First-principles data

| Formula | Case | Functional | E$_f$ [eV per atom] |
|---|---|---|---|
| Sn$_3$Te$_2$S$_4$ | free-standing 2D crystal | r2SCAN meta-GGA | -0.3 |